{"formula": "Ag2BaSiSe2Te2", "sg": "C2, #5", "case": "(100) surface plane, 14.7-Å-thick slab", "xc": "DFT (LDA)", "remark": "doubtful: the cells may differ in a second way, such as a distortion that only some of them made, so their differences needn't come from the stated change", "electron affinity [eV]": 4.2}
{"formula": "TiRh2Al3", "sg": "P4/mmm", "case": "(110) surface, 6.2 Å film", "xc": "DFT-r2SCAN", "electron work function [eV]": 4.5}